Relaxed structures from a DFT study of F at the Σ17 (530)[001] symmetric tilt grain boundary in bcc W

They can include metastable forms and reference structures, such as a clean host or a free molecule. Learned potentials proposed many of the starting structures, and made any amorphous part.

A slab (1 F and 143 W atoms), relaxed in r2SCAN with the first 24 atoms held:
144
Lattice="9.507 0 0 4.7535 9.2391 0 0 0 38.44" pbc="T T F"
W 2.661 2.336 17.251
W 5.83 2.336 17.251
W 8.999 2.336 17.251
W 1.019 0.169 17.602
W 4.188 0.169 17.602
W 7.357 0.169 17.602
W 4.591 7.15 18.475
W 7.76 7.15 18.475
W 10.929 7.15 18.475
W 3.037 4.914 18.672
W 6.206 4.914 18.672
W 9.375 4.914 18.672
W 2.245 0.295 19.765
W 5.414 0.295 19.765
W 8.583 0.295 19.765
W 3.799 2.53 19.961
W 6.968 2.53 19.961
W 10.137 2.53 19.961
W 4.98 4.788 20.835
W 8.149 4.788 20.835
W 11.318 4.788 20.835
W 6.623 6.956 21.186
W 9.792 6.956 21.186
W 12.961 6.956 21.186
W 5.917 8.728 6.492
W 9.086 8.728 6.492
W 12.255 8.728 6.492
W 4.33 6.713 6.922
W 7.499 6.713 6.922
W 10.668 6.713 6.922
W 2.745 4.536 7.465
W 5.914 4.536 7.465
W 9.083 4.536 7.465
W 4.329 2.369 7.944
W 7.498 2.369 7.944
W 10.667 2.369 7.944
W 2.746 0.179 8.448
W 5.915 0.179 8.448
W 9.084 0.179 8.448
W 5.918 7.215 9.055
W 9.087 7.215 9.055
W 12.256 7.215 9.055
W 4.334 5.046 9.564
W 7.503 5.046 9.564
W 10.672 5.046 9.564
W 2.75 2.864 10.088
W 5.919 2.865 10.088
W 9.088 2.864 10.088
W 1.161 0.701 10.65
W 4.33 0.701 10.649
W 7.499 0.701 10.649
W 4.334 7.775 11.204
W 7.503 7.775 11.204
W 10.672 7.775 11.204
W 5.921 5.593 11.751
W 9.09 5.593 11.751
W 12.259 5.593 11.751
W 4.336 3.423 12.266
W 7.505 3.423 12.266
W 10.674 3.423 12.266
W 2.748 1.258 12.831
W 5.918 1.258 12.831
W 9.086 1.258 12.831
W 5.919 8.316 13.364
W 9.087 8.316 13.364
W 12.257 8.316 13.364
W 4.342 6.148 13.919
W 7.511 6.148 13.919
W 10.68 6.148 13.919
W 2.759 3.968 14.444
W 5.928 3.968 14.444
W 9.097 3.968 14.443
W 1.145 1.806 14.996
W 4.314 1.806 14.996
W 7.483 1.806 14.996
W 7.479 8.846 15.523
W 10.648 8.846 15.523
W 13.817 8.846 15.523
W 5.979 6.7 16.122
W 9.149 6.7 16.122
W 12.318 6.701 16.122
W 4.414 4.498 16.567
W 7.583 4.498 16.567
W 10.752 4.498 16.567
W 5.206 9.116 21.869
W 8.375 9.115 21.87
W 11.544 9.116 21.868
W 2.02 2.079 22.312
W 5.188 2.079 22.315
W 8.358 2.079 22.315
W 3.518 4.225 22.914
W 6.687 4.224 22.914
W 9.856 4.227 22.915
W 5.107 6.424 23.441
W 8.273 6.423 23.441
W 11.445 6.424 23.44
W 6.72 8.587 23.993
W 9.889 8.583 23.992
W 13.059 8.584 23.993
W 3.551 1.526 24.519
W 6.72 1.526 24.515
W 9.89 1.526 24.517
W 1.957 3.693 25.068
W 5.126 3.695 25.072
W 8.295 3.696 25.071
W 3.537 5.873 25.61
W 6.709 5.876 25.605
W 9.879 5.874 25.613
W 5.13 8.036 26.166
W 8.297 8.036 26.163
W 11.467 8.041 26.166
W 1.96 0.975 26.692
W 5.129 0.973 26.68
W 8.298 0.974 26.684
W 9.884 3.15 27.231
W 3.536 3.152 27.233
W 6.711 3.156 27.229
W 5.115 5.314 27.789
W 8.3 5.314 27.792
W 11.46 5.313 27.786
W 6.712 7.478 28.345
W 9.88 7.488 28.35
W 13.046 7.482 28.351
W 0.377 0.421 28.859
W 3.538 0.424 28.855
W 6.709 0.425 28.863
W 1.955 2.629 29.413
W 5.127 2.591 29.378
W 8.293 2.599 29.387
W 3.531 4.79 29.995
W 6.699 4.788 29.998
W 9.873 4.791 29.993
W 5.114 7.006 30.494
W 8.291 7.002 30.473
W 11.462 6.987 30.457
W 6.707 9.152 30.962
W 9.878 9.155 30.974
W 13.043 9.156 30.975
W 3.585 2.075 31.437
W 9.823 2.068 31.437
W 6.715 2.081 31.48
W 5.137 4.129 31.912
W 8.293 4.143 32.04
F 8.445 4.896 33.749

A slab (1 F and 144 W atoms), relaxed in r2SCAN with the first 24 atoms held:
145
Lattice="9.507 0 0 4.7535 9.2391 0 0 0 38.44" pbc="T T F"
W 2.661 2.336 17.251
W 5.83 2.336 17.251
W 8.999 2.336 17.251
W 1.019 0.169 17.602
W 4.188 0.169 17.602
W 7.357 0.169 17.602
W 4.591 7.15 18.475
W 7.76 7.15 18.475
W 10.929 7.15 18.475
W 3.037 4.914 18.672
W 6.206 4.914 18.672
W 9.375 4.914 18.672
W 2.245 0.295 19.765
W 5.414 0.295 19.765
W 8.583 0.295 19.765
W 3.799 2.53 19.961
W 6.968 2.53 19.961
W 10.137 2.53 19.961
W 4.98 4.788 20.835
W 8.149 4.788 20.835
W 11.318 4.788 20.835
W 6.623 6.956 21.186
W 9.792 6.956 21.186
W 12.961 6.956 21.186
W 5.916 8.726 6.492
W 9.085 8.726 6.492
W 12.254 8.726 6.492
W 4.329 6.712 6.922
W 7.498 6.712 6.922
W 10.667 6.712 6.922
W 2.744 4.535 7.465
W 5.913 4.535 7.465
W 9.082 4.535 7.465
W 4.328 2.367 7.944
W 7.497 2.367 7.944
W 10.666 2.367 7.944
W 2.745 0.177 8.448
W 5.914 0.177 8.448
W 9.083 0.177 8.448
W 5.917 7.213 9.055
W 9.086 7.213 9.055
W 12.255 7.213 9.055
W 4.333 5.044 9.564
W 7.502 5.044 9.564
W 10.671 5.044 9.564
W 2.749 2.863 10.088
W 5.918 2.863 10.088
W 9.087 2.863 10.088
W 1.16 0.699 10.649
W 4.329 0.699 10.649
W 7.498 0.7 10.65
W 4.333 7.774 11.204
W 7.502 7.774 11.204
W 10.671 7.774 11.204
W 5.92 5.592 11.751
W 9.089 5.592 11.751
W 12.258 5.592 11.751
W 4.335 3.422 12.266
W 7.504 3.422 12.266
W 10.673 3.422 12.266
W 2.748 1.257 12.831
W 5.917 1.257 12.831
W 9.086 1.257 12.831
W 5.918 8.315 13.364
W 9.087 8.315 13.364
W 12.256 8.315 13.364
W 4.341 6.147 13.919
W 7.51 6.147 13.919
W 10.679 6.147 13.919
W 2.758 3.967 14.444
W 5.927 3.967 14.444
W 9.096 3.967 14.444
W 1.144 1.806 14.996
W 4.313 1.806 14.996
W 7.482 1.806 14.996
W 7.479 8.845 15.523
W 10.648 8.845 15.523
W 13.817 8.845 15.523
W 5.979 6.7 16.122
W 9.148 6.7 16.122
W 12.317 6.7 16.122
W 4.413 4.497 16.567
W 7.582 4.497 16.567
W 10.751 4.497 16.567
W 5.206 9.117 21.87
W 8.375 9.117 21.869
W 11.544 9.117 21.87
W 2.018 2.08 22.314
W 5.187 2.08 22.314
W 8.356 2.08 22.315
W 3.517 4.226 22.914
W 6.686 4.227 22.914
W 9.855 4.227 22.914
W 5.105 6.425 23.44
W 8.274 6.426 23.44
W 11.443 6.426 23.44
W 6.719 8.587 23.993
W 9.888 8.587 23.993
W 13.057 8.587 23.993
W 3.549 1.528 24.518
W 6.719 1.528 24.517
W 9.887 1.529 24.518
W 1.956 3.695 25.072
W 5.126 3.695 25.072
W 8.295 3.696 25.073
W 3.54 5.878 25.606
W 6.709 5.878 25.607
W 9.877 5.878 25.607
W 5.127 8.043 26.168
W 8.296 8.042 26.169
W 11.465 8.043 26.17
W 1.959 0.974 26.686
W 5.126 0.973 26.685
W 8.296 0.976 26.689
W 3.54 3.154 27.233
W 6.71 3.156 27.233
W 9.877 3.156 27.234
W 5.122 5.318 27.782
W 8.289 5.318 27.793
W 11.457 5.318 27.782
W 6.709 7.485 28.349
W 9.879 7.485 28.349
W 13.048 7.481 28.35
W 0.371 0.427 28.87
W 3.541 0.426 28.87
W 6.71 0.427 28.87
W 1.952 2.595 29.382
W 5.129 2.594 29.381
W 8.293 2.608 29.39
W 3.537 4.79 29.989
W 6.706 4.8 29.995
W 9.873 4.8 29.996
W 5.118 6.988 30.492
W 8.289 6.989 30.477
W 11.462 6.988 30.493
W 6.694 9.147 30.967
W 9.884 9.147 30.968
W 13.043 9.153 30.971
W 3.536 2.077 31.504
W 6.72 2.095 31.512
W 9.86 2.094 31.511
W 5.082 4.091 31.942
W 11.502 4.095 31.942
W 8.291 4.163 32.07
F 8.299 4.987 33.756

A slab (1 F and 144 W atoms), relaxed in r2SCAN with the first 24 atoms held:
145
Lattice="9.507 0 0 4.7535 9.2391 0 0 0 38.44" pbc="T T F"
W 2.661 2.336 17.251
W 5.83 2.336 17.251
W 8.999 2.336 17.251
W 1.019 0.169 17.602
W 4.188 0.169 17.602
W 7.357 0.169 17.602
W 4.591 7.15 18.475
W 7.76 7.15 18.475
W 10.929 7.15 18.475
W 3.037 4.914 18.672
W 6.206 4.914 18.672
W 9.375 4.914 18.672
W 2.245 0.295 19.765
W 5.414 0.295 19.765
W 8.583 0.295 19.765
W 3.799 2.53 19.961
W 6.968 2.53 19.961
W 10.137 2.53 19.961
W 4.98 4.788 20.835
W 8.149 4.788 20.835
W 11.318 4.788 20.835
W 6.623 6.956 21.186
W 9.792 6.956 21.186
W 12.961 6.956 21.186
W 5.918 8.73 6.492
W 9.087 8.73 6.492
W 12.256 8.73 6.492
W 4.331 6.715 6.922
W 7.5 6.716 6.922
W 10.669 6.715 6.922
W 2.745 4.538 7.464
W 5.914 4.538 7.464
W 9.083 4.538 7.464
W 4.329 2.371 7.944
W 7.498 2.371 7.944
W 10.667 2.371 7.944
W 2.746 0.18 8.447
W 5.915 0.18 8.447
W 9.084 0.18 8.447
W 5.919 7.217 9.055
W 9.088 7.217 9.055
W 12.257 7.217 9.055
W 4.334 5.048 9.564
W 7.503 5.048 9.564
W 10.672 5.048 9.564
W 2.75 2.866 10.088
W 5.919 2.866 10.088
W 9.088 2.866 10.088
W 1.161 0.703 10.649
W 4.33 0.703 10.649
W 7.499 0.703 10.649
W 4.334 7.776 11.203
W 7.503 7.776 11.203
W 10.672 7.776 11.203
W 5.921 5.595 11.751
W 9.09 5.595 11.751
W 12.259 5.595 11.751
W 4.336 3.424 12.266
W 7.505 3.424 12.266
W 10.674 3.424 12.266
W 2.749 1.26 12.831
W 5.918 1.26 12.831
W 9.087 1.26 12.831
W 5.919 8.317 13.364
W 9.088 8.317 13.364
W 12.257 8.317 13.364
W 4.342 6.149 13.919
W 7.511 6.149 13.919
W 10.68 6.149 13.919
W 2.759 3.969 14.444
W 5.928 3.969 14.444
W 9.097 3.969 14.444
W 1.145 1.807 14.996
W 4.314 1.807 14.996
W 7.483 1.807 14.996
W 7.479 8.847 15.523
W 10.648 8.847 15.523
W 13.817 8.847 15.523
W 5.98 6.701 16.122
W 9.149 6.701 16.122
W 12.318 6.701 16.122
W 4.414 4.498 16.567
W 7.583 4.498 16.567
W 10.752 4.498 16.567
W 5.206 9.116 21.869
W 8.375 9.116 21.87
W 11.544 9.116 21.869
W 2.019 2.079 22.314
W 5.188 2.079 22.314
W 8.357 2.079 22.314
W 3.518 4.224 22.914
W 6.687 4.224 22.914
W 9.856 4.224 22.914
W 5.106 6.424 23.439
W 8.275 6.423 23.44
W 11.445 6.423 23.44
W 6.72 8.585 23.993
W 9.889 8.585 23.992
W 13.058 8.585 23.993
W 3.55 1.526 24.519
W 6.719 1.526 24.518
W 9.888 1.524 24.516
W 1.958 3.692 25.072
W 5.127 3.692 25.073
W 8.296 3.692 25.072
W 3.542 5.874 25.606
W 6.709 5.874 25.607
W 9.879 5.874 25.603
W 5.129 8.038 26.168
W 8.297 8.04 26.168
W 11.467 8.04 26.169
W 1.961 0.971 26.689
W 5.129 0.971 26.687
W 8.296 0.972 26.689
W 9.88 3.15 27.229
W 3.544 3.152 27.238
W 6.708 3.152 27.237
W 5.122 5.315 27.787
W 8.286 5.314 27.781
W 11.466 5.314 27.782
W 6.711 7.48 28.348
W 9.881 7.48 28.343
W 13.049 7.479 28.348
W 0.374 0.421 28.865
W 3.545 0.422 28.876
W 6.708 0.422 28.875
W 1.966 2.598 29.387
W 5.127 2.592 29.392
W 8.286 2.598 29.387
W 3.534 4.793 30.007
W 6.71 4.793 30.004
W 9.877 4.789 29.956
W 5.123 6.983 30.494
W 8.298 6.979 30.482
W 11.455 6.982 30.482
W 6.716 9.129 30.971
W 9.875 9.145 30.972
W 13.037 9.13 30.97
W 9.877 2.039 31.457
W 3.52 2.098 31.522
W 6.727 2.098 31.52
W 5.127 4.084 31.951
W 8.371 4.139 32.004
W 11.384 4.133 32.004
F 9.879 4.784 33.37

A slab (1 F and 143 W atoms), relaxed in r2SCAN with the first 24 atoms held:
144
Lattice="9.507 0 0 4.7535 9.2391 0 0 0 38.44" pbc="T T F"
W 2.661 2.336 17.251
W 5.83 2.336 17.251
W 8.999 2.336 17.251
W 1.019 0.169 17.602
W 4.188 0.169 17.602
W 7.357 0.169 17.602
W 4.591 7.15 18.475
W 7.76 7.15 18.475
W 10.929 7.15 18.475
W 3.037 4.914 18.672
W 6.206 4.914 18.672
W 9.375 4.914 18.672
W 2.245 0.295 19.765
W 5.414 0.295 19.765
W 8.583 0.295 19.765
W 3.799 2.53 19.961
W 6.968 2.53 19.961
W 10.137 2.53 19.961
W 4.98 4.788 20.835
W 8.149 4.788 20.835
W 11.318 4.788 20.835
W 6.623 6.956 21.186
W 9.792 6.956 21.186
W 12.961 6.956 21.186
F 11.481 5.244 5.563
W 9.097 8.709 6.481
W 5.924 8.758 6.496
W 12.274 8.762 6.507
W 10.696 6.751 6.841
W 7.503 6.73 6.92
W 4.384 6.766 6.942
W 2.723 4.467 7.394
W 5.898 4.537 7.464
W 9.025 4.515 7.509
W 4.313 2.385 7.941
W 7.481 2.357 7.951
W 10.654 2.384 7.955
W 2.743 0.182 8.457
W 5.905 0.174 8.463
W 9.081 0.194 8.469
W 9.086 7.224 9.045
W 12.25 7.209 9.037
W 5.914 7.219 9.053
W 10.673 5.05 9.542
W 4.325 5.04 9.554
W 7.498 5.047 9.561
W 2.748 2.872 10.088
W 5.913 2.868 10.094
W 9.085 2.867 10.107
W 1.159 0.7 10.656
W 4.324 0.702 10.651
W 7.494 0.701 10.653
W 4.329 7.773 11.203
W 7.501 7.772 11.207
W 10.67 7.771 11.198
W 9.087 5.596 11.748
W 12.253 5.594 11.742
W 5.915 5.596 11.753
W 4.332 3.425 12.267
W 7.501 3.425 12.267
W 10.671 3.426 12.265
W 2.745 1.26 12.831
W 5.914 1.258 12.831
W 9.083 1.257 12.835
W 5.915 8.316 13.366
W 9.084 8.315 13.363
W 12.252 8.314 13.364
W 4.34 6.147 13.917
W 7.51 6.148 13.92
W 10.679 6.149 13.918
W 2.757 3.97 14.442
W 5.926 3.967 14.445
W 9.096 3.969 14.442
W 1.143 1.807 14.997
W 4.311 1.806 14.996
W 7.481 1.806 14.996
W 7.478 8.846 15.523
W 10.647 8.847 15.523
W 13.816 8.845 15.524
W 5.978 6.701 16.122
W 9.147 6.7 16.122
W 12.316 6.7 16.122
W 4.413 4.498 16.566
W 7.582 4.497 16.567
W 10.751 4.498 16.567
W 5.206 9.118 21.869
W 8.374 9.117 21.87
W 11.544 9.119 21.869
W 2.018 2.082 22.313
W 5.186 2.082 22.315
W 8.357 2.082 22.315
W 3.517 4.229 22.915
W 6.686 4.227 22.914
W 9.854 4.229 22.916
W 5.106 6.428 23.442
W 8.272 6.427 23.441
W 11.443 6.428 23.441
W 6.718 8.591 23.993
W 9.887 8.587 23.993
W 13.057 8.588 23.993
W 3.549 1.531 24.518
W 6.718 1.531 24.516
W 9.888 1.531 24.517
W 1.956 3.699 25.068
W 5.123 3.701 25.071
W 8.293 3.7 25.071
W 3.535 5.879 25.61
W 6.707 5.881 25.604
W 9.877 5.88 25.612
W 5.128 8.043 26.169
W 8.295 8.041 26.166
W 11.464 8.047 26.168
W 1.957 0.98 26.693
W 5.127 0.978 26.681
W 8.295 0.978 26.682
W 3.533 3.156 27.233
W 6.707 3.162 27.23
W 9.882 3.155 27.23
W 5.109 5.323 27.787
W 8.299 5.323 27.79
W 11.457 5.321 27.79
W 6.708 7.482 28.348
W 9.878 7.495 28.351
W 13.044 7.492 28.351
W 0.374 0.429 28.863
W 3.534 0.428 28.861
W 6.707 0.433 28.866
W 1.952 2.636 29.412
W 5.121 2.596 29.378
W 8.293 2.598 29.379
W 3.527 4.801 29.991
W 6.701 4.791 29.99
W 9.879 4.801 29.985
W 5.117 7.006 30.495
W 8.29 7.005 30.495
W 11.457 6.997 30.453
W 6.702 9.179 30.972
W 9.867 9.172 30.982
W 13.044 9.176 30.98
W 3.575 2.08 31.447
W 6.704 2.092 31.484
W 9.831 2.082 31.453
W 5.141 4.136 31.916
W 8.261 4.135 31.915
